Computed values

When AlPt₂Zr₂Sb in I4̄2d is calculated with HSE06, the E_f is -1.3 eV per atom.